Computed values

Q: What does DFT-r2SCAN give for Y2Ni9Ga [Cmmm]?
A: The states at the Fermi level per eV per atom of its element (Y 4d) is 0.34, the states at the Fermi level per eV per atom of its element (Ni 3d) is 0.74, the states at the Fermi level per eV per atom of its element (Ga 4s) is 0.038 and the states at the Fermi level per eV per atom of its element (Ga 4p) is 0.31.